First-principles data

MS2 run on ScGaAl2N4 (Cm, No. 8) finished: CBM effective mass = 0.27 m0